Substitutional Mo on the Ni site in 2H-barium nickel trioxide (25% Mo substitution) was studied in PBEsol+SOC, where its cell spin magnetic moment equals 1.997 μB, its largest single-site spin moment (m_max) equals 1.357 μB and its largest magnitude of the atomic orbital moment μ_L equals 0.113 μB.

Substitutional Se on the As site in Na₃AlAs₂ in #72 (1 of 16 replaced) was studied in GGA-PBEsol (remark: doubtful), where its cell spin magnetic moment equals 0.249 μB and its largest single-site spin moment (m_max) equals 0.015 μB.

Within WC, substitutional Mo on the Ti site in Zn₂TiO₄ (dizinc titanate) in #95 (1 of 4 replaced) is found to have a cell spin magnetic moment of 2 μB and a largest single-site spin moment (m_max) of 1.436 μB.

A neutral Al vacancy (site 2 of 2) in ordered Sc₀.₆₂₅Al₀.₃₇₅N in #99 (32-site supercell) was studied in LDA (remark: doubtful), where its cell spin magnetic moment equals 0.970 μB.

Within r²SCAN, substitutional Y on the Ba site in NaBaCoH₆ in #216 (1 of 4 replaced) (remark: doubtful: the moment doesn't fit the electron count, so bands are partly filled on this k-mesh) is found to have a cell spin magnetic moment of 0.556 μB and a largest single-site spin moment (m_max) of 0.096 μB.

Neutral interstitial Li in La₂ScFeO₆ in #2 (30-site supercell) was studied in r²SCAN+rVV10 (remark: not the ground state), where its cell spin magnetic moment equals 14 μB and its largest single-site spin moment (m_max) equals 3.894 μB.

Within r²SCAN, a neutral Se vacancy (site 2 of 4) in RbCrSnSe₄ in #6 (28-site supercell) (remark: doubtful: the moment doesn't fit the electron count, so bands are partly filled on this k-mesh) is found to have a cell spin magnetic moment of 10.5 μB and a largest single-site spin moment (m_max) of 3.141 μB.

A neutral O vacancy (site 4 of 5) in YAgW₂O₈ in #12 (24-site supercell) was studied in WC, where its cell spin magnetic moment equals 2 μB and its largest single-site spin moment (m_max) equals 1.191 μB.

Substitutional vanadium on the W site (site 1 of 3) in ordered WSe₀.₅Te₁.₅ in #187 (1 of 12 replaced) was studied in r²SCAN+rVV10 (remark: doubtful), where its cell spin magnetic moment equals 0.367 μB and its largest single-site spin moment (m_max) equals 0.615 μB.

Within GGA-PBEsol, a neutral In self-interstitial in InCrGaF₆ in #5 (27-site supercell) is found to have a cell spin magnetic moment of 11 μB and a largest single-site spin moment (m_max) of 3.116 μB.

Ni substituting for Ga in wurtzite GaAs in P63mc (1 in 18) was studied in r²SCAN+rVV10 (remark: doubtful: the moment doesn't fit the electron count, so bands are partly filled on this k-mesh), where its cell spin magnetic moment equals 1.501 μB and its largest single-site spin moment (m_max) equals 0.910 μB.

Within vdW-DF-C09, neutral antisite Sc on the Ti sublattice in Ba₃ScTi₂O₉ in #164 (30-site supercell) (remark: doubtful) is found to have a cell spin magnetic moment of 0.047 μB.

Within GGA-PBEsol, substitutional Zn on the Al site (site 2 of 2) in BaAl₄O₇ in #15 (1 of 8 replaced) is found to have a cell spin magnetic moment of 1 μB and a largest single-site spin moment (m_max) of 0.175 μB.

Within SCAN+rVV10, substitutional Ga on the Ge site in Zr₂TiGeO₈ in #82 (1 of 4 replaced) is found to have a cell spin magnetic moment of 0.990 μB and a largest single-site spin moment (m_max) of 0.086 μB.

Within LDA, substitutional Sn on the Ga site in CsGaS₃ in #14 (1 of 8 replaced) is found to have a cell spin magnetic moment of 1 μB and a largest single-site spin moment (m_max) of 0.220 μB.

A neutral Ga vacancy (site 2 of 2) in CdGa₄O₇ in #15 (24-site supercell) was studied in r²SCAN+D3(BJ)-ATM, where its cell spin magnetic moment equals 3 μB and its largest single-site spin moment (m_max) equals 0.789 μB.

Within r²SCAN, substitutional Be on the Cu site (site 1 of 5) in Cu₂WO₄ in #2 (1 of 8 replaced) is found to have a cell spin magnetic moment of 1 μB.

A neutral Al vacancy (site 2 of 2) in YAM (yttrium aluminum monoclinic) (60-site supercell) was studied in r²SCAN, where its cell spin magnetic moment equals 3 μB and its largest single-site spin moment (m_max) equals 0.791 μB.

Within GGA-PBEsol, substitutional Ru on the Fe site in FeCo₇ in #225 (1 of 4 replaced) (remark: doubtful) is found to have a cell spin magnetic moment of 51.72 μB.

Within GGA-PBEsol, neutral interstitial Li in tetragonal yttrium oxide chloride (24-site supercell) is found to have a cell spin magnetic moment of 0.910 μB and a largest single-site spin moment (m_max) of 0.097 μB.

Within GGA-PBEsol, neutral interstitial H in Ta₂VO₆ in #162 (27-site supercell) (remark: doubtful: the moment doesn't fit the electron count, so bands are partly filled on this k-mesh) is found to have a cell spin magnetic moment of 9.331 μB and a largest single-site spin moment (m_max) of 2.264 μB.

A neutral H interstitial in CsVS2O8 in P-3 (36-atom cell) was studied in r²SCAN, where its cell spin magnetic moment equals 7 μB and its largest single-site spin moment (m_max) equals 1.950 μB.

Within r²SCAN+D3(BJ), a neutral S vacancy (site 1 of 4) in TiSnS₄ in #164 (36-site supercell) is found to have a cell spin magnetic moment of 2 μB and a largest single-site spin moment (m_max) of 0.504 μB.

Substitutional Mn on the Co site in K₂AuCoO₄ in #6 (1 of 4 replaced) was studied in SOGGA11, where its cell spin magnetic moment equals 10 μB and its largest single-site spin moment (m_max) equals 3.486 μB.